compound	space group	method	conduction-band effective mass [m0]
cesium zinc protactinium oxide Cs3Zn2PaO6	P-3m1	r²SCAN	1.30
C14H16N4S2Si	P-1	r²SCAN+rVV10	5.60
ordered Hg0.5Zn0.5S	Pmn21	r²SCAN	0.14
CaFeO2	P-421m	r²SCAN+U	0.55
cesium rubidium beryllium arsenide Cs2Rb2BeAs2	R-3m	r²SCAN+rVV10	0.31
C15H16N4O2	Cc	r²SCAN+rVV10	9.80
Y2ZnTiO6	R3	r²SCAN	4.60
zinc molybdenum nitride ZnMoN2	P63mc	HSE06 + spin-orbit coupling	0.44
K2AgAsO4	I-4	r²SCAN	0.46
strontium lanthanum tantalum oxide Sr3LaTa3O12	R3m	r²SCAN	1.60
C3H12Ag2Br2N6S3	P2/c	r²SCAN+rVV10	0.74
Rb2SeCl6	Fm-3m	r²SCAN+rVV10	0.55
Nb2Co2InBi	I-42d	r²SCAN	1.50
Y2MoO12Se3	P-1	r²SCAN	8.90
lead plutonium vanadium oxide PbPuV2O8	C2/m	r²SCAN	41.00
CeOI2	R3m	r²SCAN+rVV10	47.00
yttrium silver magnesium telluride YAgMgTe3	P21/m	r²SCAN+rVV10	0.33
Mo3SeBr7	P3m1	r²SCAN+U+rVV10	1.20
Mn3Fe(PO4)4	Cm	r²SCAN+U	2.80
rubidium chromium telluride RbCrTe2	R3m	r²SCAN+rVV10	0.40
W3MoTe6Se2	P-6m2	r²SCAN+rVV10	0.68
magnesium indium aluminum oxide MgInAlO4	P4122	r²SCAN	0.33
thallium calcium gallium oxide TlCaGaO4	Cmcm	r²SCAN	0.28
TaAg3Se3S	R3m	r²SCAN+rVV10	0.88
Tl4SmDy3S8	R-3m	r²SCAN+rVV10	1.00
RbPuGeTe3	P21/m	r²SCAN+rVV10	1.60
MgZrIrIn intermetallic	F-43m	r²SCAN	1.10
CuMgTiP3O12	R3c	r²SCAN	13.00
In4Sn3O12	P-1	r²SCAN	0.20
Al3Ca3SbSi2O14	P321	r²SCAN	0.54
Ba2Cu2PuSe5	C2/m	r²SCAN+rVV10	16.00
silver chromium fluoride AgCrF5	C2/m	r²SCAN+U	1.90